compound; symmetry; system; functional; remark; result
orthorhombic V2NbMoS8; Imm2, orthorhombic; -; rVV10; -; "density of states within about 0.4 eV of the Fermi level 0.470 states/eV per atom; spin polarisation near the Fermi level -21.60 %; largest spin moment on one atom 0.838 μB"
tetragonal Hf4CuS8; I-4m2, tetragonal; neutral Hf vacancy defect (VHf), 26-atom cell; AM05; -; density of states within about 0.4 eV of the Fermi level 0.353 states/eV per atom
tetragonal Mn3Fe3Co2Ni4; P4mm, tetragonal; Pt-on-Ni substitution (PtNi) (site 1 of 4), 25% Pt; DFT (r2SCAN); -; "density of states within about 0.4 eV of the Fermi level 0.759 states/eV per atom; spin polarisation near the Fermi level -20.51 %; largest spin moment on one atom 3.501 μB"
Ca2AgSi3; Fmmm; Sn substituting for Si (site 2 of 2), 1 in 12; r2SCAN+SOC; -; density of states within about 0.4 eV of the Fermi level 0.200 states/eV per atom
CsCl-type PdCu; -; Si-on-Cu substitution (SiCu), 6.25% Si; DFT-PBEsol; -; density of states within about 0.4 eV of the Fermi level 0.643 states/eV per atom
cubic Cr3Si; Pm-3n, cubic; Sn-on-Si substitution (SnSi), 1 in 8; SCAN; -; density of states within about 0.4 eV of the Fermi level 0.672 states/eV per atom
famatinite Cu3SbS4; I-42m; Hg substituting for Cu (site 1 of 2), 1 in 12; DFT (LDA); -; density of states within about 0.4 eV of the Fermi level 0.291 states/eV per atom
tetragonal LaCu2F8; I422, tetragonal; neutral Cu vacancy defect (VCu), 33-atom cell; DFT (LDA); -; "density of states within about 0.4 eV of the Fermi level 0.444 states/eV per atom; net spin moment of the cell 0.000 μB; largest spin moment on one atom 0.000 μB"
cubic Fr2AgF6; Fm-3m, cubic; -; r2SCAN-L; doubtful: the average over energy may be far from the value at the Fermi level itself, and can even change the other way; density of states within about 0.4 eV of the Fermi level 0.613 states/eV per atom
trigonal CoAl5; P-3m1, trigonal; -; DFT (LDA); -; "density of states within about 0.4 eV of the Fermi level 0.502 states/eV per atom; spin polarisation near the Fermi level -16.85 %; largest spin moment on one atom 0.593 μB"
orthorhombic MgSc2In; Pmmm, orthorhombic; neutral Sc vacancy defect (VSc), 32-atom cell; TM; -; density of states within about 0.4 eV of the Fermi level 0.951 states/eV per atom
tetragonal Ni3Cu; P4/mmm, tetragonal; Pd-on-Cu substitution (PdCu), 1 in 8; DFT (r2SCAN); -; "density of states within about 0.4 eV of the Fermi level 1.024 states/eV per atom; spin polarisation near the Fermi level -69.70 %; net spin moment of the cell 16.04 μB; largest spin moment on one atom 0.810 μB"
hexagonal CaLa2Ag6; P6/mmm, hexagonal; -; MS-B86bl; -; density of states within about 0.4 eV of the Fermi level 0.645 states/eV per atom
tetragonal PtCu6Zn; P4/mmm, tetragonal; -; r2SCAN+D3(BJ)-ATM+SOC; -; density of states within about 0.4 eV of the Fermi level 0.281 states/eV per atom
tetragonal Sr2Ir4AlGe3; P-4m2, tetragonal; neutral Ir vacancy defect (VIr) (site 1 of 3), 30-atom cell; DFT-PBEsol; -; density of states within about 0.4 eV of the Fermi level 0.488 states/eV per atom
MgPt6Sn; P4/mmm; -; r2SCAN+SOC; -; density of states within about 0.4 eV of the Fermi level 0.602 states/eV per atom